Calculated properties

| crystal | symmetry | system | method | remark | ΔE_sub [eV] |
|---|---|---|---|---|---|
| AgCu2TiS4 | #121 | chlorine at the sulfur position (Cl_S), 1 of 16 replaced | r2SCAN+rVV10+SOC | doubtful: it includes the strain energy of another functional's geometry | -1.0 |
| Bi2Ti4O11 | #2 | selenium at the oxygen position (Se_O) (site 5 of 6), 1 of 22 replaced | MACE-MPA-0+D3(BJ) (machine-learned potential) | - | 5.3 |
| Pd3Se8 | R-3 | Cu substituting for Pd, 1 in 9 | r2SCAN | - | 0.5 |
| FeSi | Pm-3m | Ta substituting for Fe, 1 in 16 | r2SCAN | - | 3.1 |